r²SCAN+U gives lithium zinc uranium oxide (Li2ZnUO4) in Cm, No. 8 a ρ of 7.02 g/cm3.
r²SCAN gives barium chromium nitride (Ba3CrN3) in P63/m, No. 176 a ρ of 5.12 g/cm3, a formation energy ΔEcp relative to the most competing phases of -44 meV atom⁻¹ and a crystal binding energy relative to isolated atoms of 4.36 eV atom⁻¹.
GGA-PBEsol gives NaAgIn5 in P4/mmm a ρ of 6.90 g/cm3 and an electronic DOS g(EF) of 0.36 per eV per atom.
r²SCAN+rVV10 gives famatinite Cu3SbS4 a ρ of 4.78 g/cm3, a formation energy ΔEcp relative to the most competing phases of 18 meV atom⁻¹ and a crystal binding energy relative to isolated atoms of 3.75 eV atom⁻¹. In the lab, it shows a density of 4.52 g/cm³ (famatinite).